Calculated properties

Compound, Symmetry, System, Functional, Remark, Result
Nb-Mo-Co compound Nb5MoCo4, P4/mmm, -, MACE-MPA-0 (machine-learned potential), -, lowest q = 0 optical phonon frequency ν_opt (minus sign if imaginary) 45.33 1/cm
Pt-Cu-Au compound Pt2Cu3Au3, Pm, "ordered, space group Pm, 43% unlike pairs", SevenNet-0 (machine-learned potential), without LO-TO splitting, maximum zone-center phonon frequency (no LO-TO splitting) 192 1/cm
Ru-Sn compound Ru13Sn3, Pm-3m, -, OFR2, -, net magnetization 0.7 μB per atom
strontium iron ruthenium oxide SrFeRuO6, P-31m, -, r²SCAN, "doubtful: the run may have ended in a false, metastable or unconverged electronic or spin state", net magnetization 0.4 μB per atom